Relaxed structures from a DFT study of the aqueous cleavage of the Al-O bond of Al(OH)2(H2O)-OSi(OH)3 (a cluster model of a silicate of Al) by two HF; 3 further explicit waters, its parts already together

They can include metastable forms and fragments. Learned potentials proposed many of the starting structures.

An intermediate (1 Al, 2 F, 15 H, 10 O and 1 Si atoms, singlet), relaxed in B3LYP-D4 in a continuum of water:
29
pbc="F F F"
O -2.346 1.516 1.89
Si -0.865 0.883 1.552
O 0.138 2.167 1.228
O -0.449 0.162 2.972
O -0.858 -0.137 0.334
Al -0.243 -0.95 -1.119
O 1.409 0.065 -1.214
O 0.613 -2.327 0.006
O -1.122 0.393 -2.256
F 2.429 0.991 0.85
F 0.229 -1.846 -2.555
O -0.616 2.841 -1.375
O 1.819 -1.187 2.085
O -1.926 -2.028 -1.158
H -2.82 1.962 1.173
H 1.081 1.869 1.097
H 0.339 -0.419 2.891
H 2.095 -0.305 -1.79
H 1.222 -2.926 -0.454
H -0.973 1.343 -1.962
H -0.9 0.352 -3.199
H -1.892 -2.9 -1.585
H 1.101 -1.978 0.809
H 1.87 0.442 -0.381
H 2.203 -0.361 1.671
H -1.378 3.438 -1.323
H 2.537 -1.626 2.564
H -0.319 2.716 -0.442
H -2.38 -2.15 -0.308

The products' complex (1 Al, 2 F, 15 H, 10 O and 1 Si atoms, singlet), relaxed in B3LYP-D4 in a continuum of water:
29
pbc="F F F"
O -0.033 -2.272 0.231
Si 1.461 -2.184 0.865
O 2.471 -3.192 0.059
O 1.598 -2.751 2.396
O 1.958 -0.618 0.853
Al -1.101 1.304 -0.492
O -1.575 0.391 -2.179
O -0.535 2.4 1.058
O -1.424 -0.206 0.483
F 0.628 0.914 -0.74
F -2.71 2.009 -0.356
O 1.098 1.191 2.767
O -0.697 2.898 -1.686
O -0.483 -2.005 -2.458
H -0.651 -1.434 0.363
H 2.51 -3.129 -0.906
H 1.156 -2.266 3.108
H -1.413 0.896 -2.991
H 0.086 1.974 1.723
H 0.227 3.194 -1.718
H -2.346 -0.359 0.723
H -0.29 -2.238 -1.517
H -1.275 2.768 1.566
H -1.181 -0.522 -2.322
H 1.507 -0.024 0.192
H 1.823 1.748 3.089
H -1.237 3.691 -1.537
H 1.525 0.508 2.199
H -1.096 -2.686 -2.772

The reactants' complex (1 Al, 2 F, 15 H, 10 O and 1 Si atoms, singlet), relaxed in B3LYP-D4 in a continuum of water:
29
pbc="F F F"
O 0.477 2.938 0.311
Si 1.48 1.717 0.849
O 2.106 2.129 2.315
O 2.805 1.577 -0.092
O 0.544 0.427 0.87
Al -0.848 -0.296 0.007
O -1.849 -0.512 1.664
O -0.092 -2.062 0.185
O -1.686 1.473 -0.219
F -3.885 -1.727 0.951
F 2.39 -0.16 -1.951
O 2.43 -2.249 -0.411
O -2.419 -1.005 -0.849
O -0.078 -0.165 -1.768
H 0.832 3.816 0.108
H 1.483 2.381 3.013
H 2.715 0.934 -0.853
H -1.354 -0.888 2.407
H 0.899 -2.166 -0.016
H -1.034 2.216 -0.135
H -2.224 1.636 -1.01
H -0.441 0.507 -2.366
H -0.552 -2.799 -0.247
H 2.992 -2.063 0.357
H -2.302 -1.616 -1.592
H 2.521 -1.456 -1.009
H -3.133 -1.391 -0.197
H -2.719 -1.042 1.557
H 0.945 -0.153 -1.878
